compound & space group & system & method & remark & result \\
\hline
2H-AlN & - & V_{N}–Hf_{Al} center, total spin moment of 1 μB in the -1 charge state and 0 μB in the -2 charge state & HISS & such values missed their lab check & lattice relaxation energy in charge state -1, starting from the relaxed structure of charge state -2 0.70 eV; mean number of phonons emitted (Huang–Rhys factor) on relaxing in charge state -1 from the charge -2 geometry 11; effective vibrational energy ħΩ of the charge -1 state along the -1/-2 configuration coordinate 52 meV; lattice relaxation energy in charge state -2, starting from the relaxed structure of charge state -1 0.68 eV; mean number of phonons emitted (Huang–Rhys factor) on relaxing in charge state -2 from the charge -1 geometry 11; effective vibrational energy ħΩ of the charge -2 state along the -1/-2 configuration coordinate 52 meV \\
4H-SiC & P63mc & P on Si's site next to a vacancy of Si, on the hexagonal site of Si and the quasi-cubic site of Si, net spin 1 μB at charge -2 and 0 μB at charge -3 & HISS & such values missed their lab check & lattice relaxation energy in charge state -2, starting from the relaxed structure of charge state -3 0.46 eV; mean number of phonons emitted (Huang–Rhys factor) on relaxing in charge state -2 from the charge -3 geometry 6.0; effective vibrational energy ħΩ of the charge -2 state along the -2/-3 configuration coordinate 71 meV; lattice relaxation energy in charge state -3, starting from the relaxed structure of charge state -2 0.48 eV; mean number of phonons emitted (Huang–Rhys factor) on relaxing in charge state -3 from the charge -2 geometry 5.9; effective vibrational energy ħΩ of the charge -3 state along the -2/-3 configuration coordinate 76 meV \\